{"formula": "bare TiN(100)", "case": "reaction RuCpEt(CO)2 → Ru(C5H5)(CO)2* + Et* (RuCpEt(CO)2 = dicarbonyl(cyclopentadienyl)(ethyl)ruthenium) at a full inhibitor layer of bis(dimethylamino)dimethylsilane (bound by SiMe2(NMe2)2 → SiC4H12N* + C2H6N*; 1.1 per nm²), less one molecule per cell,, 1.78 nm² cell", "xc": "r²SCAN+rVV10", "remark": "its electronic state is in doubt", "Bader charge of the reacting Ti atom at the transition state [e]": 1.88, "Bader charge of the reacting Ru atom at the transition state [e]": 0.77, "Bader charge of the reacting C atom at the transition state [e]": -0.34}